Simulation summary

compound; system; method; remark; energy of molecular adsorption, with negative values meaning bound [eV]
methylated a-SiO2 (SiOCH model) with 2.8 Si-CH3 and 1.4 OH per nm²; benzenethiol adsorbed, 1.45 nm² of surface per supercell; ωB97M-V//r2SCAN+rVV10; "not checked against measurements; one patch of a glass that a learned potential made; the slab may have a lower form"; -0.88